Q: What does r2SCAN meta-GGA give for the W adatom on the Si-terminated (112) surface of C11b WSi2 (surface reconstructed within the as-cleaved cell, lowest-energy structure found) (remark: not checked against measurements; its lowest form is W on Si's site plus Si adatom; a lower path may exist; may depend on the cell's size; uses lower magnetic states in which it wasn't relaxed; this form of the face wouldn't be stable in equilibrium)?
A: The effective attempt frequency ν* (Vineyard) for migration across [11-1] is 93 THz and the abs(ν‡), imaginary mode at the transition state, across [11-1] is 3.2 THz.